DFT results

Calculations on substitutional Cd on the Na site in Fr2NaRhF6 (Fm-3m) (1 of 4 replaced) with r2SCAN+rVV10 yield a net μ_spin per cell of 1 μ_B and a largest atomic spin magnetic moment of 0.245 μ_B.
Calculations on a (001) film of Sc3GeS2 (about 11 Å thick ({110} on the underlying cubic axes), with Ga for the outermost Sc) with LDA yield a workfunction of 5.2 eV.
Calculations on Ir2Pt(0001) (P-3m1) (film thickness 13.4 Å) with r²SCAN yield a DOS near EF (about ±0.2 eV) of 1.381 states/eV per atom.
Calculations on Sr4O3F2(010) (C2/m) (film thickness 3.6 Å) with r²SCAN yield an electron affinity (EA) of 0.9 eV.
Calculations on Ir3Zn7 (C2/m) with SevenNet-l3i5 (machine-learned potential) yield a volume of 14 Å^3/atom.
With PBEsol, we obtain for Nb2CSi(11-20) (P63/mmc) (film thickness 8.0 Å) a DOS near EF (about ±0.2 eV) of 0.507 states/eV per atom.
With rVV10+SOC, we obtain for NbIr3(10-10) (P63/mmc) (film thickness 9.6 Å) a surface energy σ of 3.1 J/m².
Calculations on Fr5Br4I (Immm) with PBEsol yield a ΔHf of -1.8 eV/atom.
With SevenNet-0 (machine-learned potential), we obtain for a neutral vanadium monovacancy (site 3 of 5) in V12RuGe3 (Pmmm) (32-atom host supercell, chemical potentials taken from the elemental phases) a formation energy of 1.9 eV.
With r2SCAN+D3(BJ)+SOC, we obtain for NaPoSe2(101) (I41/amd) (film thickness 16.0 Å) (remark: doubtful: it includes the strain energy of another functional's geometry) a surface energy σ of 0.4 J/m².
Calculations on magnesium metasilicate post-perovskite(110) (film thickness 5.2 Å) with r2SCAN+rVV10 yield an electron affinity (EA) of 2.8 eV.
Calculations on BaRhIrSn2(100) (P4/nmm) (film thickness 4.6 Å) with HSE06 yield a workfunction of 3.3 eV.
With PBEsol, we obtain for substitutional vanadium on the Al site in WAlO4 (C2/m) (1 of 8 replaced) a net μ_spin per cell of 2 μ_B and a largest atomic spin magnetic moment of 1.367 μ_B.
Calculations on substitutional Rh on the Co site in YCo2AlC (Cmcm) (1 of 12 replaced) with r²SCAN yield a DOS near EF (about ±0.4 eV) of 0.554 states/eV per atom.
Calculations on substitutional W on the Nb site in Ti3NbN (R-3m) (1 of 7 replaced) with LDA yield a DOS near EF (about ±0.4 eV) of 0.700 states/eV per atom.
Calculations on ZrPt6Ag (P4/mmm) with EAM (force field) yield a volume of 16 Å^3/atom.
Calculations on the (010) surface of Sr2SiO4 (Fddd) (7.6 Å film) with r²SCAN yield an ionization energy of 5.1 eV.
Calculations on MgCu2GeS3Se (Cm) with PBEsol yield a calculated bandgap of 0.6 eV.
Calculations on Hf2C (Fd-3m) with r²SCAN yield a volume of 16 Å^3/atom.
With r²SCAN, we obtain for MgLaCuZn (F-43m) an a-axis length of 6.961 Å.
With r²SCAN, we obtain for Ag substituting for Zn in Y2CuZnAs2O2 (P-4m2) (1 in 4) a DOS near EF (about ±0.4 eV) of 0.237 states/eV per atom.
Calculations on substitutional Cd on the Zn site in La4Pt3Zn (Pmm2) (1 of 4 replaced) with vdW-DF3-opt1 (remark: doubtful: it includes the strain energy of another functional's geometry) yield a substitution energy E_sub of 0.2 eV.
With r²SCAN, we obtain for a neutral Cu monovacancy in Ba3Mg2Cu2Sb4 (P-3m1) (44-atom host supercell, chemical potentials taken from the elemental phases) a formation energy of 0.3 eV.
With r²SCAN, we obtain for a neutral S monovacancy (4-fold site) in NaCdSbS3 (C2/c) (24-atom host supercell, chemical potentials taken from the elemental phases) a formation energy of 2.0 eV.
Calculations on a neutral Cl vacancy (site 2 of 2) in KNa2LaCl6 (R3) (30-atom cell) with HISS yield a calculated widest DOS gap near the Fermi level EF of 5.251 eV, a calculated occupied-unoccupied gap of 1.031 eV, a net μ_spin per cell of 1 μ_B and a largest atomic spin magnetic moment of 0.166 μ_B.
With HSE06+D3(BJ), we obtain for a neutral S monovacancy (site 1 of 2) in VS2N3Br2 (P-1) (supercell of 32 atoms) (remark: doubtful: the cells may be in different spin or electronic states, so their differences needn't come from the stated change) a calculated widest DOS gap near the Fermi level EF of 1.155 eV and a calculated occupied-unoccupied gap of 1.155 eV.
Calculations on substitutional Sc on the Ca site in rock-salt calcia (1 of 16 replaced) with rVV10 (remark: doubtful: the moment doesn't fit the electron count, so bands are partly filled on this k-mesh) yield a net μ_spin per cell of 0.777 μ_B and a largest atomic spin magnetic moment of 0.159 μ_B.
With r²SCAN, we obtain for Y2Sc4O9 (Cm) an a-axis length of 13.52 Å, a b-axis lattice constant of 3.284 Å, a unit-cell edge length c of 8.186 Å and a lattice parameter β (conventional cell) of 99.52 °.
Calculations on cementite-type Cr3C(010) (film thickness 13.2 Å) with r²SCAN yield a mean NN distance of 2.003 Å, a z_max − z_min of the slab's atomic positions of 11.95 Å and a shortest interatomic distance d_min of 1.935 Å.
Calculations on Sr3Au2Ge2(001) (C2/m) (film thickness 21.7 Å) with optPBE-vdW yield a calculated bandgap of 0.0 eV.
Calculations on NiBiSe(001) (P213) (film thickness 6.1 Å) with r2SCAN+rVV10 yield an electron affinity (EA) of 4.5 eV.
With OFR2, we obtain for substitutional Sn on the Ge site in Ta2Ge (I4/mcm) (doped with 25% tin) a DOS near EF (about ±0.4 eV) of 0.611 states/eV per atom.